Calculated properties

According to rev-vdW-DF2, the decomposition of surface-bound CH₃C(CH₂)C(CH₂)(CH₃)O to surface-bound CH₃C(CH₂)(O)C(CH₂)CH₂ and hydrogen adatom on Ru(101̄1) has a d(C–H) at the transition state for the bond being cleaved of 1.45 Å, a transition-state imaginary-mode wavenumber with immobile slab atoms, sign dropped of 713 1/cm, a net Bader charge on the adsorbate in the activated complex of -0.97 e and a zero-point energy contribution to the forward activation barrier of -0.14 eV.